Q: What does GGA-PBEsol give for grain-boundary diffusion of Ag along the (10-12)[1-210] symmetric tilt boundary of hcp Ru (remark: the same calculation in r2SCAN missed its lab check)?
A: The migration barrier of the Ag_Ru–V_Ru complex in the [1-210] direction is 2.79 eV and the migration barrier of the Ag_Ru–V_Ru complex in the [10-1-1] direction is 3.52 eV.